First-principles data

| formula | space group | system | theory | remark | result |
|---|---|---|---|---|---|
| V<sub>2</sub>AlC | P6<sub>3</sub>/mmc | Cr replacing Al | optB86b-vdW on r2SCAN geometries | not checked against measurements | solution energy (against bulk Cr and bulk Al) 1.56 eV |
| Ti5Si3 | P63/mcm | interstitial N, most stable site, N next to 6 Ti, N taken from NH3 with release of H2 | PBEsol on rescaled r2SCAN geometries | not checked against measurements | solution energy (without zero-point energy) -2.83 eV; solution energy (with zero-point energy from r2SCAN) -3.26 eV |
| TiSi | Pnma | Sc replacing Si | RPBE on r2SCAN geometries | not checked against measurements | solution energy (against bulk Sc and bulk Si) 3.33 eV |
| RuSi | Pm-3m | W replacing Si | optB86b-vdW on r2SCAN geometries | not checked against measurements; may not be converged with the cell's size | solution energy (against bulk W and bulk Si) 2.78 eV |